Sr₂SeSO₂ in Cc, No. 9 | DFT (PBEsol) | a-axis lattice constant 15.07 angstrom | b-axis length 8.260 angstrom | c 9.799 angstrom | β (conventional cell) 124.7 deg
Ag₂CuSn in Pm, No. 6 | MACE-MPA-0 (machine-learned potential) | min. optical phonon freq. at Γ (imag. as negative) 49.13 1/cm